When the reaction Hf(NO3)4 → HfN4O12* (with its ring open) at a full inhibitor layer of butanethiol (bound by BuSH → C4H9S* + ½ H2; 6.1 per nm²), less one molecule per cell, on bare W(110) (1.48 nm² cell, gas at 10 Pa) is calculated with transition-state theory on r2SCAN+rVV10 (remark: not checked against measurements; from a constrained structure, not a true saddle; the adsorbed precursor is ionized, so this holds only at about one per cell; the inhibitors move aside, over an unknown barrier; the reference layer relaxed to a lower form; the top is only an upper limit; the top may be a constrained point on the way into the layer; with estimated vibrations), the log10(ν / s⁻¹) of the reaction out of the adsorbed state at 250 °C is 11.5.
When the reaction [C6H5N]H* + Hf(NMe2)4 → [C6H5N]Hf(NMe2)3* + HNMe2 (Hf(NMe2)4 = tetrakis(dimethylamido)hafnium) at a full inhibitor layer of aniline (bound by aniline → C6H6N* + H*; 1.7 per nm²), less one molecule per cell, on bare a-HfO2 (1.19 nm² supercell, gas pressure 10 Pa) is calculated with transition-state theory on r2SCAN+rVV10 (remark: not checked against measurements; one patch of a glass that a learned potential made; the reference layer relaxed to a lower form; with estimated vibrations), the log10(ν / s⁻¹) of the reaction out of the adsorbed state at 250 °C is 13.1 and the common logarithm of the forward reaction rate coefficient (per second, from the adsorbed state) at 250 °C is 0.6.
When the reaction N-H* + CCTBA → N-Co2(CO)6(C6H10·H)* (with further changes of bonds; CCTBA = dicobalt hexacarbonyl tert-butylacetylene) on amorphous Si3N4 with 4.3 NH2 and 4.3 NH per nm² (1.16 nm² cell, gas at 10 Pa) is calculated with transition-state theory on r2SCAN+rVV10 (remark: this method missed its lab check on sticking probabilities; a higher saddle may lie on the way; a lower path may exist; a lower, reacted state exists; its edge-sharing tetrahedra may be unusually reactive; one patch of a glass that a learned potential made; the slab has a lower form; with estimated vibrations), the log10(ν / s⁻¹) of the reaction out of the adsorbed state at 250 °C is 14.6 and the common logarithm of the forward reaction rate coefficient (per second, from the adsorbed state) at 250 °C is -7.5.
When the reaction O-[C3H9Si]* + InMe3 → O-InMe2* + [C3H9Si]Me (InMe3 = trimethylindium) at a full inhibitor layer of (dimethylamino)trimethylsilane (bound by SiMe3(NMe2) + H* → SiC3H9* + C2H7N; 2.7 per nm²) on amorphous Al2O3 with 7.2 OH per nm² (1.11 nm² cell, gas at 10 Pa) is calculated with transition-state theory on r2SCAN+rVV10 (remark: not checked against measurements; one patch of a glass that a learned potential made; the slab has a lower form; with estimated vibrations), the log10(ν / s⁻¹) of the reaction out of the adsorbed state at 250 °C is 11.3 and the common logarithm of the forward reaction rate coefficient (per second, from the adsorbed state) at 250 °C is -5.3.
We ran transition-state theory on r2SCAN+rVV10 on the reaction [C8H17O3P]H* + MoCl5 → [C8H17O3P]MoCl4* + HCl at a full inhibitor layer of octylphosphonic acid (bound by OctPO3H2 + OH* → PC8H18O3* + H2O; 4.1 per nm²), less one molecule per cell, on amorphous SiO2 film surface with an areal OH density of 4.1/nm² (1.45 nm² supercell, gas pressure 10 Pa) (remark: not checked against measurements; from a constrained structure, not a true saddle; one patch of a glass that a learned potential made; the products lie above the transition state; the reference layer relaxed to a lower form; the slab has a lower form; with estimated vibrations) and found that its log10(ν / s⁻¹) of the reaction out of the adsorbed state at 400 °C is 11.8 and its common logarithm of the forward reaction rate coefficient (per second, from the adsorbed state) at 400 °C is 3.4.
We ran transition-state theory on r2SCAN+rVV10 on the reaction Ru(EtCp)2 → Ru(EtCp)* + EtCp* (Ru(EtCp)2 = bis(ethylcyclopentadienyl)ruthenium) at a full inhibitor layer of (dimethylamino)dimethyl(octyl)silane (bound by SiMe2(nOct)(NMe2) → SiC12H28N* + ½ H2; 1.3 per nm²) on bare Cu(111) (1.48 nm² cell, gas at 10 Pa) (remark: not checked against measurements; a surface atom is drawn up, over an unknown barrier; from a constrained structure, not a true saddle; with estimated vibrations) and found that its log10(ν / s⁻¹) of the reaction out of the adsorbed state at 250 °C is 13.9 and its common logarithm of the forward reaction rate coefficient (per second, from the adsorbed state) at 250 °C is -21.5.
When the reaction [C6H6O3P]* + Ru(tmm)(CO)3 → [C6H6O3P]Ru(tmm)(CO)2* + CO (Ru(tmm)(CO)3 = tricarbonyl(trimethylenemethane)ruthenium) at a full inhibitor layer of phenylphosphonic acid (bound by PhPO3H2 → PC6H6O3* + ½ H2; 1.9 per nm²) on clean Ru(0001) (1.57 nm² supercell, gas pressure 10 Pa) is calculated with transition-state theory on r2SCAN+rVV10 (remark: not checked against measurements; with estimated vibrations), the log10(ν / s⁻¹) of the reaction out of the adsorbed state at 250 °C is 12.5, the Arrhenius activation energy for desorption of the gaseous product at 250 °C is 0.40 eV, the log10 of the prefactor of desorption of the gaseous product in s⁻¹ at 250 °C is 14.6 and the common logarithm of k_des in s⁻¹ for the volatile product at 250 °C is 10.7.
When the reaction Si-H* + Ru(dmbd)(CO)3 → Si-Ru(CO)3(dmbd·H)* (Ru(dmbd)(CO)3 = tricarbonyl(2,3-dimethylbutadiene)ruthenium) on Si0.5Ge0.5(100)-(2×1):H (1 H per dimer atom) (1.22 nm² supercell, gas pressure 10 Pa) is calculated with transition-state theory on r2SCAN+rVV10 (remark: this method missed its lab check on sticking probabilities; one random arrangement of the alloy; the saddle may be that of another motion; with estimated vibrations), the log10(ν / s⁻¹) of the reaction out of the adsorbed state at 250 °C is 12.4 and the common logarithm of the forward reaction rate coefficient (per second, from the adsorbed state) at 250 °C is -1.0.
We ran transition-state theory on r2SCAN+rVV10 on the reaction Hf(NMe2)4 → C8H23HfN4* + H* (by C-H scission; Hf(NMe2)4 = tetrakis(dimethylamido)hafnium) on unpassivated (111)-oriented CoSi2 with a terminal Si-Co-Si trilayer (1.10 nm² supercell, gas pressure 10 Pa) (remark: this method missed its lab check on sticking probabilities) and found that its log10(ν / s⁻¹) of the reaction out of the adsorbed state at 250 °C is 12.2 and its decadic logarithm of the reverse reaction rate constant, k in s⁻¹, at 250 °C is 9.6.
We ran transition-state theory on r2SCAN+rVV10 on the reaction Ru(C6H6)(chd·H)* + H2 → RuH(C6H6)* + chd·H2 on Si(100)-(2×1), with one H on each dimer atom, carrying the product of Si-H* + Ru(C6H6)(chd) → Si-Ru(C6H6)(chd·H)* (1.18 nm² supercell, gas pressure 10 Pa) (remark: not checked against measurements; a higher saddle may lie on the way; a lower path may exist; the saddle covers only part of the step) and found that its log10(ν / s⁻¹) of the reaction out of the adsorbed state at 250 °C is 11.4 and its common logarithm of the forward reaction rate coefficient (per second, from the adsorbed state) at 250 °C is 2.2.
We ran transition-state theory on r2SCAN+rVV10 on the reaction O-H* + RuCpEt(CO)2 → O-Ru(C5H5)(CO)2* + C2H6 (RuCpEt(CO)2 = dicarbonyl(cyclopentadienyl)(ethyl)ruthenium) on OH-terminated wz-CoO(0001), 5.7 bridge-bonded OH per nm², a model for cobalt's native oxide (1.40 nm² supercell, gas pressure 10 Pa) (remark: this method missed its lab check on sticking probabilities; with estimated vibrations) and found that its log10(ν / s⁻¹) of the reaction out of the adsorbed state at 250 °C is 11.9 and its common logarithm of the forward reaction rate coefficient (per second, from the adsorbed state) at 250 °C is -3.2.
We ran transition-state theory on r2SCAN+rVV10 on the reaction Mo(cht)(CO)3 → C10H7MoO3* + H* (by C-H scission, on the surface's metal atoms; Mo(cht)(CO)3 = tricarbonyl(cycloheptatriene)molybdenum) at a full inhibitor layer of acetylacetone (enol) (bound by Hacac → C5H7O2* + ½ H2; 3.4 per nm²), less one molecule per cell, on clean (100) surface of TiN (1.78 nm² supercell, gas pressure 10 Pa) (remark: not checked against measurements; an unconfirmed saddle; with estimated vibrations) and found that its log10(ν / s⁻¹) of the reaction out of the adsorbed state at 250 °C is 13.1 and its common logarithm of the forward reaction rate coefficient (per second, from the adsorbed state) at 250 °C is -10.4.
We ran transition-state theory on r2SCAN+rVV10 on the reaction Ru(tmm)(CO)3 → Ru(tmm)(CO)2* + CO* (Ru(tmm)(CO)3 = tricarbonyl(trimethylenemethane)ruthenium) at a full inhibitor layer of butanal (bound by butanal → C4H7O* + ½ H2; 6.1 per nm²), less one molecule per cell, on clean Co(0001) (1.47 nm² supercell, gas pressure 10 Pa) (remark: not checked against measurements; from a constrained structure, not a true saddle; the inhibitors move aside, over an unknown barrier; the reference layer relaxed to a lower form; the top may be a constrained point on the way into the layer; with estimated vibrations) and found that its log10(ν / s⁻¹) of the reaction out of the adsorbed state at 250 °C is 12.1 and its common logarithm of the forward reaction rate coefficient (per second, from the adsorbed state) at 250 °C is -9.8.
We ran transition-state theory on r2SCAN+rVV10 on the reaction MoO2Cl2 → MoO2Cl* + Cl* at a full inhibitor layer of butanethiol (bound by BuSH → C4H9S* + ½ H2; 5.0 per nm²) on (110) face of molybdenum with a half monolayer of atomic oxygen adsorbed in threefold hollow positions (2×1 periodicity) (1.82 nm² supercell, gas pressure 10 Pa) (remark: not checked against measurements; from a constrained structure, not a true saddle; the inhibitors move aside, over an unknown barrier; the top may be a constrained point on the way into the layer; with estimated vibrations) and found that its log10(ν / s⁻¹) of the reaction out of the adsorbed state at 400 °C is 12.2 and its common logarithm of the forward reaction rate coefficient (per second, from the adsorbed state) at 400 °C is 4.7.
When the reaction [C5H5N]* + Ru(tmm)(CO)3 → [C5H5N]Ru(tmm)(CO)2* + CO (Ru(tmm)(CO)3 = tricarbonyl(trimethylenemethane)ruthenium) at a full inhibitor layer of pyridine (bound by pyridine → pyridine*; 1.9 per nm²), less one molecule per cell, on disordered RuO2 layer on Ru(0001), with 3.8 OH per nm² (a model of ruthenium's native oxide) (1.57 nm² supercell, gas pressure 10 Pa) is calculated with transition-state theory on r2SCAN+rVV10 (remark: not checked against measurements; from a constrained structure, not a true saddle; one patch of a glass that a learned potential made; other bonds change too; with estimated vibrations), the log10(ν / s⁻¹) of the reaction out of the adsorbed state at 250 °C is 13.1.
We ran transition-state theory on r2SCAN+rVV10 on the reaction O-[C3H9Si]* + Hf(NMe2)4 → O-Hf(NMe2)3* + [C3H9Si]NMe2 (Hf(NMe2)4 = tetrakis(dimethylamido)hafnium) at a full inhibitor layer of (dimethylamino)trimethylsilane (bound by SiMe3(NMe2) + H* → SiC3H9* + C2H7N; 2.5 per nm²), less one molecule per cell, on amorphous Si2N2O (1.7 NH2/nm², 3.4 OH/nm², 3.4 NH/nm²) (1.18 nm² supercell, gas pressure 10 Pa) (remark: not checked against measurements; from a constrained structure, not a true saddle; its edge-sharing tetrahedra may be unusually reactive; one patch of a glass that a learned potential made; the slab has a lower form; with estimated vibrations) and found that its log10(ν / s⁻¹) of the reaction out of the adsorbed state at 250 °C is 8.5 and its common logarithm of the forward reaction rate coefficient (per second, from the adsorbed state) at 250 °C is -15.1.
We ran transition-state theory on r2SCAN+rVV10 on the reaction [C4H9S]* + Ru(tmm)(CO)3 → [C4H9S]Ru(tmm)(CO)2* + CO (Ru(tmm)(CO)3 = tricarbonyl(trimethylenemethane)ruthenium) at a full inhibitor layer of butanethiol (bound by BuSH + OH* → C4H9S* + H2O; 4.1 per nm²), less one molecule per cell, on amorphous MoO3, OH coverage 4.1 nm⁻² (native MoOx model) (1.46 nm² supercell, gas pressure 10 Pa) (remark: not checked against measurements; from a constrained structure, not a true saddle; one patch of a glass that a learned potential made; with estimated vibrations) and found that its log10(ν / s⁻¹) of the reaction out of the adsorbed state at 250 °C is 13.2 and its common logarithm of the forward reaction rate coefficient (per second, from the adsorbed state) at 250 °C is -5.5.
When the reaction Hf(NMe2)4 → Hf(NMe2)3* + NMe2* (Hf(NMe2)4 = tetrakis(dimethylamido)hafnium) at a full inhibitor layer of aniline (bound by aniline → C6H6N* + ½ H2; 3.9 per nm²), less one molecule per cell, on bare cubic TaN(100), distorted (1.54 nm² cell, gas at 10 Pa) is calculated with transition-state theory on r2SCAN+rVV10 (remark: not checked against measurements; a structure isn't fully relaxed; an upper limit; from a constrained structure, not a true saddle; its electronic state is in doubt; the ideal slab's distortion is peculiar to this cell; the true top may be higher; with estimated vibrations), the log10(ν / s⁻¹) of the reaction out of the adsorbed state at 250 °C is 8.4 and the common logarithm of the forward reaction rate coefficient (per second, from the adsorbed state) at 250 °C is -24.2.
When the reaction [C6H6N]* + MoCl5 → Cl* + [C6H6N]MoCl4 at a full inhibitor layer of aniline (bound by aniline + OH* → C6H6N* + H2O; 3.3 per nm²), less one molecule per cell, on (0001) facet of hexagonal La2O3 bearing 10.0 hydroxyl (OH) groups per square nanometer (1.20 nm² supercell, gas pressure 10 Pa) is calculated with transition-state theory on r2SCAN+rVV10 (remark: not checked against measurements; the adsorbed precursor is ionized, so this holds only at about one per cell; the slab has a lower form; the surface has many forms, and lower ones may exist; with estimated vibrations), the log10(ν / s⁻¹) of the reaction out of the adsorbed state at 400 °C is 11.2 and the common logarithm of the forward reaction rate coefficient (per second, from the adsorbed state) at 400 °C is 9.4.
We ran transition-state theory on r2SCAN+rVV10 on the reaction Si(nPr)(OMe)3 → Si(nPr)(OMe)2* + OMe* (with one of the surface's OH pulled off it and onto the Si in the product's settled form, so that the unit has no bond to the surface; Si(nPr)(OMe)3 = trimethoxy(propyl)silane) on Cu2O(100) with a bridging OH density of 5.6 nm⁻², as a model of the native oxide on Cu (1.43 nm² supercell, gas pressure 10 Pa) (remark: this method missed its lab check on sticking probabilities; a lower path may exist; with estimated vibrations) and found that its log10(ν / s⁻¹) of the reaction out of the adsorbed state at 250 °C is 10.7 and its common logarithm of the forward reaction rate coefficient (per second, from the adsorbed state) at 250 °C is 0.8.